rev-vdW-DF2 gives the band of the Si-O stretch of OH bonded to Si (mixed with the bend of OH bonded to Si; Si-O stretch of O bonded to Hf and Si; the higher in wavenumber of 2 such; 2 modes per cell) at the reacting site before the step O-H* + (O)2Hf(C5H5)(NMe2)* → (O)3Hf(C5H5)* + HNMe2 (earlier: HfCp(NMe2)3 binds at O-H and loses NMe2 as HNMe2, then the grafted group loses NMe2 as HNMe2 to another O-H) on OH-terminated amorphous SiO₂ (4.1 OH nm⁻²) (1.5 nm² cell) (remark: such values missed their lab check in r2SCAN+rVV10; one small patch, and a learned potential made the glass) an intensity-weighted band center in the harmonic approximation of 959 cm⁻¹.